DFT results

Fe(OH)₃ (ferric hydroxide) [Cc, no. 9] was studied in r2SCAN, where its magnetic moment equals 0.00 Bohr magnetons per atom.